DFT results

DFT (PBEsol) gives AgSbO₂ [No. 62] a directional harmonic mean hole mass ⟨1/mh*⟩⁻¹ of 0.960 m_0, a Hill-averaged shear modulus GH of 10.73 GPa, a Hill-averaged Young's modulus of 27.84 GPa, a Poisson's ratio (Hill) of 0.298 and a polycrystalline longitudinal sound velocity of 2.378 km s⁻¹. DFT (LDA) predicts that Cs₂RbBr₃ [No. 164] has a directional harmonic mean hole mass ⟨1/mh*⟩⁻¹ of 1.429 m_0. SG4 predicts that Mg₂HgZn₅Te₈ [No. 156] has a directional harmonic mean hole mass ⟨1/mh*⟩⁻¹ of 0.240 m_0. DFT (PBEsol) predicts that CsTlCu2Br2Cl2 [C2] has a directional harmonic mean hole mass ⟨1/mh*⟩⁻¹ of 2.312 m_0, a highest Γ-point phonon frequency of the simulation cell of 389.7 1/cm and a ΔE_mix vs. I222 CsTlCu₂Cl₄ and I222 CsTlCu₂Br₄ of 1.902 meV atom⁻¹. HISS+SOC predicts that Ba₂ZnO₂BrCl [No. 8] (remark: doubtful) has a directional harmonic mean hole mass ⟨1/mh*⟩⁻¹ of 1.918 m_0. DFT (r2SCAN) predicts that B4NPAs2 [Pm] has a directional harmonic mean hole mass ⟨1/mh*⟩⁻¹ of 0.297 m_0. mBJ predicts that MgCu₂SiS₂Se₂ [No. 42] has a directional harmonic mean hole mass ⟨1/mh*⟩⁻¹ of 0.803 m_0. DFT (r2SCAN) gives ZnInGaS4 [I-4] a directional harmonic mean hole mass ⟨1/mh*⟩⁻¹ of 0.503 m_0. optB88-vdW gives BeZnSi2As4 [I-4] a directional harmonic mean hole mass ⟨1/mh*⟩⁻¹ of 0.194 m_0. hybrid DFT (HSE06) predicts that Zn₃GaAlSe₆ [No. 160] (remark: doubtful: the gap is so narrow that the bands may be inverted) has a directional harmonic mean hole mass ⟨1/mh*⟩⁻¹ of 0.239 m_0. mBJ predicts that PbCd₂S₃ [No. 44] (remark: doubtful) has a directional harmonic mean hole mass ⟨1/mh*⟩⁻¹ of 1.769 m_0. hybrid DFT (HSE06) gives Sn₂Si₅Ge [No. 6] a directional harmonic mean hole mass ⟨1/mh*⟩⁻¹ of 0.158 m_0, a Hill-averaged shear modulus GH of 51.91 GPa, a Hill-averaged Young's modulus of 126.6 GPa, a highest Γ-point phonon frequency of the simulation cell of 468.9 1/cm, a ΔE_mix vs. R3m SnGe₃ and R3m SnSi₃ of 8.699 meV atom⁻¹ and a Poisson's ratio (Hill) of 0.219. DFT (r2SCAN) gives MgZnSi2P4 [Cm] (remark: doubtful) a directional harmonic mean hole mass ⟨1/mh*⟩⁻¹ of 0.557 m_0. DFT (PBEsol) predicts that CsKMgSe₂ [No. 119] has a directional harmonic mean hole mass ⟨1/mh*⟩⁻¹ of 1.659 m_0, a Hill-averaged shear modulus GH of 4.96 GPa, a Hill-averaged Young's modulus of 13.45 GPa, a C11 of 28.87 GPa and a C12 of 17.75 GPa. mBJ predicts that LiSrBi [No. 194] has a directional harmonic mean hole mass ⟨1/mh*⟩⁻¹ of 0.182 m_0 and a median energy of optical transitions of 3.161 eV. DFT (r2SCAN) predicts that GaB₃N₄ [No. 8] has a directional harmonic mean hole mass ⟨1/mh*⟩⁻¹ of 0.826 m_0, a Hill-averaged shear modulus GH of 208.0 GPa, a Hill-averaged Young's modulus of 507.1 GPa, a highest Γ-point phonon frequency of the simulation cell of 1065 1/cm, a ΔE_mix vs. P63mc GaN and P63mc BN of 332.1 meV atom⁻¹ and a Poisson's ratio (Hill) of 0.219.